DFT results

## Ni20Ga3B6 (space group Fm-3m)
r²SCAN results
electrons per atom (filled shells, Ni 3d): 8.8
band centre from the Fermi level (filled shells, Ni 3d): -2.24 eV
electrons per atom (filled shells, Ga 4s): 1.2
band centre from the Fermi level (filled shells, Ga 4s): -7.69 eV
electrons per atom (filled shells, Ga 4p): 2.5
band centre from the Fermi level (filled shells, Ga 4p): -4.30 eV

## La2NiAuC (space group P4/mmm)
r²SCAN results
electrons per atom (filled shells, La 5d): 2.1
band centre from the Fermi level (filled shells, La 5d): -2.57 eV
electrons per atom (filled shells, La 4f): 0.2
band centre from the Fermi level (filled shells, La 4f): -2.24 eV
electrons per atom (filled shells, Ni 3d): 8.7
band centre from the Fermi level (filled shells, Ni 3d): -2.46 eV

## ZrTi2Ni2Pd2As4 (space group Pm)
r²SCAN results
electrons per atom (filled shells, Zr 4d): 3.1
band centre from the Fermi level (filled shells, Zr 4d): -3.06 eV
electrons per atom (filled shells, Ti 3d): 2.9
band centre from the Fermi level (filled shells, Ti 3d): -2.24 eV
electrons per atom (filled shells, Ni 3d): 8.9
band centre from the Fermi level (filled shells, Ni 3d): -2.02 eV

## C2H2F5N3S (space group P21/c)
r²SCAN+rVV10 results
electrons per atom (filled shells, S 3p): 1.4
band centre from the valence band top (filled shells, S 3p): -9.31 eV
electrons per atom (filled shells, F 2p): 5.3
band centre from the valence band top (filled shells, F 2p): -4.89 eV

## Rb3Y3HfSe8 (space group R-3m)
r²SCAN+rVV10 results
electrons per atom (filled shells, Rb 4p): 6.0
band centre from the valence band top (filled shells, Rb 4p): -10.60 eV
electrons per atom (filled shells, Y 4d): 1.8
electrons per atom (filled shells, Hf 5d): 2.5
electrons per atom (filled shells, Se 4p): 4.8
band centre from the valence band top (filled shells, Se 4p): -1.74 eV

## MnV2Br6 (space group C2/m)
r²SCAN+U+rVV10 results
electrons per atom (filled shells, Mn 3d): 5.2
band centre from the valence band top (filled shells, Mn 3d): -4.11 eV
electrons per atom (filled shells, V 3d): 3.7
band centre from the valence band top (filled shells, V 3d): -0.91 eV
electrons per atom (filled shells, Br 4p): 5.5
band centre from the valence band top (filled shells, Br 4p): -3.27 eV

## YGaGe (space group I41md)
r²SCAN results
electrons per atom (filled shells, Y 4d): 2.2
band centre from the Fermi level (filled shells, Y 4d): -2.63 eV
electrons per atom (filled shells, Ga 4s): 1.0
band centre from the Fermi level (filled shells, Ga 4s): -8.33 eV
electrons per atom (filled shells, Ga 4p): 2.3
band centre from the Fermi level (filled shells, Ga 4p): -4.26 eV

## TlCu2RuCl8 (space group P-1)
r²SCAN+U+rVV10 results
electrons per atom (filled shells, Tl 6s): 1.9
band centre from the valence band top (filled shells, Tl 6s): -3.83 eV
electrons per atom (filled shells, Tl 6p): 0.7
electrons per atom (filled shells, Cu 3d): 9.6
band centre from the valence band top (filled shells, Cu 3d): -2.75 eV
electrons per atom (filled shells, Ru 4d): 6.3

## GaTa2F11 (space group Ibam)
r²SCAN results
electrons per atom (filled shells, F 2p): 5.5
band centre from the valence band top (filled shells, F 2p): -4.11 eV

## Na2BiInSe4 (space group P2/m)
r²SCAN+rVV10 results
electrons per atom (filled shells, Bi 6s): 2.0
band centre from the valence band top (filled shells, Bi 6s): -9.82 eV
electrons per atom (filled shells, Bi 6p): 2.2
electrons per atom (filled shells, In 5s): 1.0
band centre from the valence band top (filled shells, In 5s): -5.65 eV
electrons per atom (filled shells, In 5p): 1.6

## La2NiGa2 (space group C2/m)
r²SCAN results
electrons per atom (filled shells, Ga 4s): 1.2
band centre from the Fermi level (filled shells, Ga 4s): -6.16 eV
electrons per atom (filled shells, Ga 4p): 2.2
band centre from the Fermi level (filled shells, Ga 4p): -1.77 eV

## Am5Ru2O12 (space group C2/m)
r²SCAN results
electrons per atom (filled shells, O 2p): 4.7
band centre from the Fermi level (filled shells, O 2p): -4.24 eV

## 4H-plumbous iodide
r²SCAN+rVV10 results
electrons per atom (filled shells, Pb 6s): 2.0
band centre from the valence band top (filled shells, Pb 6s): -6.92 eV
electrons per atom (filled shells, Pb 6p): 1.6
electrons per atom (filled shells, I 5p): 5.3
band centre from the valence band top (filled shells, I 5p): -1.56 eV

## Y2CoSi3 (space group P6/mmm)
r²SCAN results
electrons per atom (filled shells, Y 4d): 2.1
band centre from the Fermi level (filled shells, Y 4d): -2.54 eV
electrons per atom (filled shells, Co 3d): 8.0
band centre from the Fermi level (filled shells, Co 3d): -1.42 eV
electrons per atom (filled shells, Si 3p): 3.0
band centre from the Fermi level (filled shells, Si 3p): -3.37 eV

## Ti2CuZn3 (space group Pmm2)
r²SCAN results
electrons per atom (filled shells, Ti 3d): 3.1
band centre from the Fermi level (filled shells, Ti 3d): -1.60 eV
electrons per atom (filled shells, Cu 3d): 9.7
band centre from the Fermi level (filled shells, Cu 3d): -3.35 eV
electrons per atom (filled shells, Zn 3d): 9.9
band centre from the Fermi level (filled shells, Zn 3d): -7.43 eV

## gallium orthotantalate (space group Pna21)
r²SCAN results
electrons per atom (filled shells, Ga 4s): 0.5
band centre from the valence band top (filled shells, Ga 4s): -5.67 eV
electrons per atom (filled shells, Ga 4p): 0.7
band centre from the valence band top (filled shells, Ga 4p): -3.69 eV
electrons per atom (filled shells, Ta 5d): 2.3
band centre from the valence band top (filled shells, Ta 5d): -3.73 eV

## Fe4CoGa (space group P4/mmm)
r²SCAN results
electrons per atom (filled shells, Fe 3d): 6.8
band centre from the Fermi level (filled shells, Fe 3d): -2.76 eV
electrons per atom (filled shells, Co 3d): 7.7
band centre from the Fermi level (filled shells, Co 3d): -2.76 eV
electrons per atom (filled shells, Ga 4s): 1.2
band centre from the Fermi level (filled shells, Ga 4s): -7.73 eV

## TmNiGe2 (space group Cmcm)
r²SCAN results
electrons per atom (filled shells, Tm 5d): 2.2
band centre from the Fermi level (filled shells, Tm 5d): -3.12 eV
electrons per atom (filled shells, Ni 3d): 8.9
band centre from the Fermi level (filled shells, Ni 3d): -2.50 eV
electrons per atom (filled shells, Ge 4s): 1.3
band centre from the Fermi level (filled shells, Ge 4s): -9.43 eV

## parsonsite (Pb2UO2(PO4)2)
r²SCAN results
electrons per atom (filled shells, U 5f): 2.6
band centre from the valence band top (filled shells, U 5f): -2.09 eV
electrons per atom (filled shells, P 3p): 1.0
band centre from the valence band top (filled shells, P 3p): -5.10 eV
electrons per atom (filled shells, O 2p): 4.8
band centre from the valence band top (filled shells, O 2p): -2.83 eV

## CaMg6In6 (space group Immm)
r²SCAN results
electrons per atom (filled shells, In 5s): 1.5
band centre from the Fermi level (filled shells, In 5s): -5.29 eV
electrons per atom (filled shells, In 5p): 2.8
band centre from the Fermi level (filled shells, In 5p): -2.53 eV

## W5RuIr6 (space group Immm)
r²SCAN results
electrons per atom (filled shells, W 5d): 4.9
band centre from the Fermi level (filled shells, W 5d): -3.48 eV
electrons per atom (filled shells, Ru 4d): 7.2
band centre from the Fermi level (filled shells, Ru 4d): -3.22 eV
electrons per atom (filled shells, Ir 5d): 7.8
band centre from the Fermi level (filled shells, Ir 5d): -3.85 eV

## Zr4NiSn (space group P4/mcc)
r²SCAN results
electrons per atom (filled shells, Zr 4d): 3.1
band centre from the Fermi level (filled shells, Zr 4d): -1.37 eV
electrons per atom (filled shells, Ni 3d): 8.8
band centre from the Fermi level (filled shells, Ni 3d): -2.40 eV
electrons per atom (filled shells, Sn 5s): 1.3
band centre from the Fermi level (filled shells, Sn 5s): -7.94 eV

## Ca5Si3 (space group I4/mcm)
r²SCAN results
electrons per atom (filled shells, Si 3p): 4.2
band centre from the Fermi level (filled shells, Si 3p): -1.39 eV

## La2Fe2Al (space group Cmmm)
r²SCAN results
electrons per atom (filled shells, La 5d): 2.4
band centre from the Fermi level (filled shells, La 5d): -1.85 eV
electrons per atom (filled shells, La 4f): 0.2
band centre from the Fermi level (filled shells, La 4f): -1.14 eV
electrons per atom (filled shells, Fe 3d): 6.7
band centre from the Fermi level (filled shells, Fe 3d): -2.25 eV

## La2Ti2O5Se2 (space group C2/m)
r²SCAN results
electrons per atom (filled shells, La 5d): 1.5
band centre from the valence band top (filled shells, La 5d): -3.31 eV
electrons per atom (filled shells, La 4f): 0.2
band centre from the valence band top (filled shells, La 4f): -2.13 eV
electrons per atom (filled shells, Ti 3d): 2.0
band centre from the valence band top (filled shells, Ti 3d): -4.79 eV

## MgNi2P (space group Cmcm)
r²SCAN results
electrons per atom (filled shells, Ni 3d): 8.9
band centre from the Fermi level (filled shells, Ni 3d): -2.29 eV
electrons per atom (filled shells, P 3p): 4.1
band centre from the Fermi level (filled shells, P 3p): -5.47 eV

## Sr2Rh3Pt (space group R-3m)
r²SCAN results
electrons per atom (filled shells, Rh 4d): 8.5
band centre from the Fermi level (filled shells, Rh 4d): -1.88 eV
electrons per atom (filled shells, Pt 5d): 9.1
band centre from the Fermi level (filled shells, Pt 5d): -3.08 eV

## ordered K0.25Na0.5Li0.25H (space group Cmcm)
r²SCAN results
electrons per atom (filled shells, K 3p): 6.0
band centre from the valence band top (filled shells, K 3p): -13.11 eV
electrons per atom (filled shells, H 1s): 1.6
band centre from the valence band top (filled shells, H 1s): -0.99 eV

## AgFeBrCl3 (space group P1)
r²SCAN+U+rVV10 results
electrons per atom (filled shells, Cl 3p): 5.5
band centre from the valence band top (filled shells, Cl 3p): -2.37 eV

## Nb4V2Zn3C3 (space group C2/c)
r²SCAN results
electrons per atom (filled shells, C 2p): 3.2
band centre from the Fermi level (filled shells, C 2p): -4.52 eV

## MgAu3Al (space group Pmmm)
r²SCAN results
electrons per atom (filled shells, Au 5d): 9.7
band centre from the Fermi level (filled shells, Au 5d): -5.21 eV
electrons per atom (filled shells, Al 3p): 2.6
band centre from the Fermi level (filled shells, Al 3p): -4.42 eV

## Rb2NpBr6 (space group P4/mnc)
r²SCAN+U results
electrons per atom (filled shells, Rb 4p): 6.0
band centre from the valence band top (filled shells, Rb 4p): -9.37 eV
electrons per atom (filled shells, Np 6d): 2.3
electrons per atom (filled shells, Np 5f): 3.8
band centre from the valence band top (filled shells, Np 5f): -0.79 eV
electrons per atom (filled shells, Br 4p): 5.4